First-principles data

Formula, Space group, System, Method, Remark, ΔE relative to the P4̄3m configuration [meV atom⁻¹]
Al3InN4, Amm2, Ima2 order, SCAN, doubtful: it includes the strain energy of another functional's geometry, 24.20